r2SCAN+U run on Al3Be2FeO8 [P21/m] finished: bulk modulus = 228 GPa
DFT-r2SCAN run on Ni4O16VW3 [C2] finished: bulk modulus = 179 GPa
r2SCAN+rVV10 run on ordered Ge0.25Si0.75 [I-42d] finished: bulk modulus = 93 GPa
r2SCAN+rVV10 run on ordered Mg0.5Zn2.5Ni2Ge [Imma] finished: bulk modulus = 136 GPa
r2SCAN+rVV10 run on NiP4Pd [P2/c] finished: bulk modulus = 123 GPa
r2SCAN+rVV10 run on BaScSi3 [P6/mmm] finished: bulk modulus = 59 GPa
DFT-r2SCAN run on N6Sc5Zr [C2/m] finished: bulk modulus = 222 GPa
DFT-r2SCAN run on NaO6Rh3 [C2/m] finished: bulk modulus = 61 GPa
DFT-r2SCAN run on B2CsO5TlZn [P-1] finished: bulk modulus = 25 GPa
DFT-r2SCAN run on Ba4O16TeW3 [P-4] finished: bulk modulus = 63 GPa
DFT-r2SCAN run on 3C-CGe finished: bulk modulus = 188 GPa
DFT-r2SCAN run on HgZn3O4 [Pmn21] finished: bulk modulus = 134 GPa